DFT results

Formula & Symmetry & System & Method & Remark & Result \\
\hline
CuPt-ordered InGaAs2 & R3m & +3.6% biaxial strain in the (0001) plane, other dimensions held & DFT (PBE) & - & energy difference ΔE with respect to the unstrained lattice 25.17 meV atom⁻¹; average of the two in-plane principal stresses (tension taken as positive) 3.829 GPa \\
Co1 Ni1 Sn1 Zn1 & P4mm & - & DFT (PBE) & - & near-Fermi-level density of states (DOS, window half-width ≈ 0.2 eV) 0.524 states/eV per atom; spin polarization near the Fermi level 6.37 %; highest spin magnetic moment among all atomic sites 0.728 μ_B \\
In6Se7 & P21/m & - & PET-OMAD-S (machine-learned potential) & without LO-TO splitting & highest Γ-point phonon frequency 213 cm^-1 \\
Al1 H6 La1 & R$\bar{3}$m & +0.5% biaxial strain in the (0001) plane & rSCAN & - & energy difference ΔE with respect to the unstrained lattice -0.079 meV atom⁻¹; average of the two in-plane principal stresses (tension taken as positive) 0.803 GPa \\